Task: estimate the HISS result for O vacancy with added H near the amorphous Al2O3/amorphous InGa3Zn2O8 interface (5.2 Å from interface 1 on the amorphous Al2O3 side) (remark: one site in one model; the passivant doesn't stay bonded at the defect; the same calculation in HSE06 missed its lab check).
Answer: thermodynamic charge-state transition energy (+3/+1) measured from the valence band top of amorphous InGa3Zn2O8 3.10 eV